DFT results

Q: What does r²SCAN + T-matrix and Boltzmann transport give for a P substitutional on Si in 3C-SiC (space group F4̄3m, cubic) (charge +1, no free-carrier scattering, 1e20 defects/cm³) (remark: this method missed its lab check on dopants that give free carriers; the defect's scattering is probably a little low)?
A: The mean phonon-defect scattering rate τ⁻¹ at a frequency of 2 THz is 0.0037 ns⁻¹, the mean phonon-defect scattering rate τ⁻¹ at a frequency of 3 THz is 0.017 ns⁻¹, the mean phonon-defect scattering rate τ⁻¹ at a frequency of 4 THz is 0.055 ns⁻¹, the mean phonon-defect scattering rate τ⁻¹ at a frequency of 6 THz is 0.45 ns⁻¹, the mean phonon-defect scattering rate τ⁻¹ at a frequency of 8 THz is 2.7 ns⁻¹ and the mean phonon-defect scattering rate τ⁻¹ at a frequency of 12 THz is 5.6 ns⁻¹.